Computed values

We ran HSE06 on the (Ca_{Zr}–Cl_{O}) defect complex in m-ZrO2 (charge -2, spin 1/2, on the O site with 3 Zr at a mean 2.09 Å, about C1 symmetry, nucleus: Ca with 6 O at 2.21 to 2.45 Å and 1 Cl at 2.66 Å, part of the defect, 3.63 Å from the atom with the most spin) (remark: the isotropic part lacks core polarization) and found that its Ca-43 hyperfine principal value with the smallest modulus is 0.08 MHz, its ⁴³Ca hyperfine tensor eigenvalue of intermediate absolute value is 0.14 MHz and its ⁴³Ca hyperfine tensor eigenvalue of largest absolute value is 0.25 MHz.